With r2SCAN+rVV10, we obtain for the ligand transfer O* + SiF4 → O-SiF3* + F*, which hands F to a top Si atom (originally bonded to 4 O) on amorphous SiO2 presenting 1.4 free OH per nm² (periodic surface cell, 1.45 nm² in area) (remark: one patch of a glass that a learned potential made; the site is in a strained three-membered ring; the surface is metastable, as it has a lower form) a Bader atomic charge of the reacting oxygen atom in the transition-state structure of -1.67 e and a Bader atomic charge of the reacting fluorine atom in the transition-state structure of -0.88 e.